Calculated properties

Tl2CdGeTe4 in I-42m | HSE | calculated Eg^dir 0.76 eV | calculated band-gap energy (incl. SOC) 0.59 eV